Calculations on 2H-BaNiO3 [P63/mmc] with r2SCAN+rVV10 yield a rigidity modulus of 33 GPa and an E-modulus of 90 GPa. Calculations on HfRaSe3 [C2/m] with r²SCAN yield a rigidity modulus of 12 GPa and an E-modulus of 33 GPa. With r2SCAN+rVV10, we obtain for Tl2BaCa6Sn2As2Se7 [P-3m1] a rigidity modulus of 24 GPa and an E-modulus of 60 GPa. Calculations on Ni2CuH3 [I4/mmm] with r²SCAN yield a rigidity modulus of 55 GPa and an E-modulus of 152 GPa. Experimentally, Ni3Si (Pm-3m) has a Young's modulus of 139.3 GPa. With r²SCAN, we obtain for trinickel silicide (Ni3Si) [P63/mmc] a rigidity modulus of 79 GPa and an E-modulus of 213 GPa. Calculations on AlAg4Te2I3 [I-4m2] with r2SCAN+rVV10 yield a rigidity modulus of 7 GPa and an E-modulus of 21 GPa. Calculations on WIn2N4 [R-3] with r²SCAN yield a rigidity modulus of 33 GPa and an E-modulus of 91 GPa. Calculations on Ba8Bi3AsSe2 [P21/m] with r²SCAN yield a rigidity modulus of 15 GPa and an E-modulus of 37 GPa. Calculations on TiHf3O8 [P-1] with r²SCAN yield a rigidity modulus of 89 GPa and an E-modulus of 231 GPa. Calculations on ZnLi2SiTe4 [I-4] with r2SCAN+rVV10 yield a rigidity modulus of 14 GPa and an E-modulus of 36 GPa. Calculations on Zr2CO [P63/mmc] with r²SCAN yield a rigidity modulus of 114 GPa and an E-modulus of 289 GPa. Calculations on Mn4ZnY2Te4O24 [P-1] with r2SCAN+U yield a rigidity modulus of 52 GPa and an E-modulus of 137 GPa. With r²SCAN, we obtain for NbSc4Sr2Ba3O13 [P4/mmm] a rigidity modulus of 68 GPa and an E-modulus of 173 GPa. Calculations on rhombohedral perovskite AlBiO3 with r²SCAN yield a rigidity modulus of 72 GPa and an E-modulus of 183 GPa. With r²SCAN, we obtain for MnLuB2 [Pnma] a rigidity modulus of 133 GPa and an E-modulus of 299 GPa. With r²SCAN, we obtain for Hf6BiCeSi8O32 [I-42m] a rigidity modulus of 99 GPa and an E-modulus of 257 GPa. Calculations on TlCaF5·H2O [Cm] with r2SCAN+rVV10 yield a rigidity modulus of 14 GPa and an E-modulus of 37 GPa. Calculations on HfSc22EuTe12Se24 [Pmm2] with r2SCAN+rVV10 yield a rigidity modulus of 31 GPa and an E-modulus of 76 GPa. With r²SCAN, we obtain for CoFeP [Pnma] a rigidity modulus of 107 GPa and an E-modulus of 270 GPa. Calculations on Al3Sr4Ba2Sb3O18 [I4/mmm] with r²SCAN yield a rigidity modulus of 110 GPa and an E-modulus of 273 GPa. Calculations on NiScEr [I41/amd] with r²SCAN yield a rigidity modulus of 29 GPa and an E-modulus of 77 GPa. With r²SCAN, we obtain for WNb11Ga3MnO36 [P1] a rigidity modulus of 49 GPa and an E-modulus of 126 GPa. Calculations on Ni18Ge7Si2 [P-6m2] with r²SCAN yield a rigidity modulus of 45 GPa and an E-modulus of 124 GPa. Calculations on lithium magnesium phosphate (LiMgPO4) [R3] with r²SCAN yield a rigidity modulus of 31 GPa and an E-modulus of 83 GPa.